When As at an interstitial site (As$_{\mathrm{i}}$) in cubic Sc$_{2}$O$_{3}$ in Ia$\bar{3}$, No. 206 (in the growth that favours it most, with chemical potentials relative to the elements of 0 eV for As) is calculated with r2SCAN with HSE06 band edges (remark: a lower state may be missing; the guest may have taken a host atom's site; not checked against measurements), the E$_{f}$(q = -3, E$_{F}$ = E$_{VBM}$) is 18.07 eV. We ran r2SCAN with HSE06 band edges on substitutional N on the O site (NO) in orthorhombic ordered Hf$_{0.5}$Zr$_{0.5}$O$_{2}$ in Cmmm, No. 65 (on the 4g site with 1 Hf + 2 Zr neighbours at a mean 2.10 Å, in the growth that favours it most, with chemical potentials relative to the elements of -1.03 eV for N and -4.13 eV for O) (remark: the host itself is unstable; the chemical potentials are unsure; not checked against measurements) and found that its E$_{f}$(q = +4, E$_{F}$ = E$_{VBM}$) is -3.11 eV, its E$_{f}$(q = +3, E$_{F}$ = E$_{VBM}$) is -1.49 eV, its E$_{f}$(q = +2, E$_{F}$ = E$_{VBM}$) is -0.19 eV, its E$_{f}$(q = +1, E$_{F}$ = E$_{VBM}$) is 1.37 eV, its E$_{f}$(q = 0, E$_{F}$ = E$_{VBM}$) is 2.37 eV and its E$_{f}$(q = -1, E$_{F}$ = E$_{VBM}$) is 4.17 eV. When substitutional Hf on the Si site (HfSi) in sinoite (Si$_{2}$ON$_{2}$) (in the growth that favours it most, with chemical potentials relative to the elements of -2.08 eV for Hf and 0 eV for Si) is calculated with r2SCAN with HSE06 band edges (remark: not converged with the cell's size; not checked against measurements), the E$_{f}$(q = 0, E$_{F}$ = E$_{VBM}$) is 2.33 eV, the E$_{f}$(q = -1, E$_{F}$ = E$_{VBM}$) is 8.16 eV, the E$_{f}$(q = -2, E$_{F}$ = E$_{VBM}$) is 13.27 eV and the formation energy for E$_{F}$ in the middle of the band gap is 2.33 eV. We ran r2SCAN+rVV10 with HSE06 band edges on Co at an interstitial site (Co$_{\mathrm{i}}$) in orthorhombic GeAsSe in Pnna, No. 52 (in the growth that favours it most, with chemical potentials relative to the elements of -0.86 eV for Co) (remark: a lower state may be missing; not checked against measurements) and found that its E$_{f}$(q = +2, E$_{F}$ = E$_{VBM}$) is 0.20 eV, its E$_{f}$(q = +1, E$_{F}$ = E$_{VBM}$) is 0.77 eV, its E$_{f}$(q = 0, E$_{F}$ = E$_{VBM}$) is 2.39 eV, its E$_{f}$(q = -1, E$_{F}$ = E$_{VBM}$) is 4.15 eV and its formation energy for E$_{F}$ in the middle of the band gap is 1.91 eV.